Calculated properties

DFT (PBEsol) predicts that HfMoSi<sub>2</sub>C<sub>4</sub> [P3m1] ((0001) plane strained biaxially by +1%) has an energy relative to the unstrained structure of 2.925 meV atom⁻¹ and a half-trace of the in-plane stress tensor (compression negative) of 3.765 GPa.

r2SCAN meta-GGA predicts that Sr<sub>3</sub>Hf<sub>2</sub>PbO<sub>9</sub> [P-3m1] has a calculated smallest valence-to-conduction band gap at the same k-point of 4.028 eV.

r²SCAN-L gives TaRu<sub>2</sub>Al [I-4m2] a calculated bandgap energy of 0.0 eV.

r2SCAN meta-GGA gives YO<sub>2</sub> [P-1] a D(E) averaged from about 0.2 eV below to about 0.2 eV above E<sub>F</sub> of 0.484 states/eV per atom.